zinc-blende InP (space group F-43m), Cu on In's site, in the growth that favours it most by r2SCAN+rVV10 with HSE06 band edges (remark: further charges may be stable) => E_f(q = 0, EF = E_VBM) 2.05 eV, E_f(q = -1, EF = E_VBM) 2.21 eV, E_f(q = -2, EF = E_VBM) 3.04 eV
monoclinic RuAsTe (space group P2_1/c, No. 14), vacant Te site by r2SCAN with HSE06 band edges (remark: further charges may be stable) => ε(+/0) − Ev 0.77 eV, donor ionization energy (+/0) 0.87 eV
orthorhombic Sr3Pd4Bi4(010) surface (space group Immm, No. 71), outermost layer Sr3Pd4Bi4, subsurface Sr3Pd4Bi4 by r2SCAN+rVV10 => work function φ 3.8 eV
monoclinic IGZO (space group P2/m, No. 10), pair made of a W-for-In substitution and a vacant Zn site, ordered alloy structure by HSE06 hybrid DFT (remark: W_In(+3) may not be converged) => Eb for (W_In-Va_Zn)^•• from W_In^••• + Va_Zn′ (isolated defects minus complex) 1.64 eV, Eb for (W_In-Va_Zn)^• from W_In^••• + Va_Zn′′ (isolated defects minus complex) 2.39 eV
MgTa2O6 (space group P42/mnm), Cr on Mg's site, in the growth that favours it most by r2SCAN with HSE06 band edges => defect formation energy at mid-gap -1.47 eV
hexagonal ordered W0.5Mo0.5Se2 (space group P-6m2, No. 187), F-for-Se substitution, Wyckoff position 2i (2/3, 1/3, 0.37), at the chemical potential limit that most favours the defect by r2SCAN+rVV10 with HSE06 band edges => defect formation energy at mid-gap 1.66 eV
ZnInF3 (space group Cmcm), (021) surface, ending in F over Zn, from the bulk band edges by HSE06 hybrid DFT => E_vac − E_VBM 5.7 eV
fluorite calcium fluoride, pair made of an Y-for-Ca substitution and a vacant Ca site by HSE06 hybrid DFT => Eb for Fermi energy at mid-gap (isolated defects minus complex) 1.05 eV
rhombohedral V3Cr3Ga2(01-12) surface (space group R32, No. 155), outermost layer a half layer of Ga, subsurface VCr by r2SCAN meta-GGA => out-of-plane displacement of outer gallium atoms (positive away from the slab centre) -0.10 Å
tetragonal ordered Mg0.5Zn0.5Te (space group I-42d, No. 122), vacant Mg site by r2SCAN+rVV10 with HSE06 band edges (remark: further charges may be stable) => number of unpaired electrons (q = +2) 0.00, number of unpaired electrons (q = -1) 1, number of unpaired electrons (q = -2) 0.00
tetragonal CuAlSnSe4 (space group I-4, No. 82), Mg-for-Cu substitution, Δμ at the growth limit of lowest defect ΔHf by r2SCAN+rVV10 with HSE06 band edges => E_f(q = +1, EF = E_VBM) -0.34 eV, E_f(q = -1, EF = E_VBM) 2.43 eV
tetragonal ordered Ba0.75Sr0.25S(001) surface (space group P4/mmm, No. 123), outermost layer BaS, subsurface BaS and SrS, from the bulk band edges by HSE06 hybrid DFT => E_vac − E_VBM 4.9 eV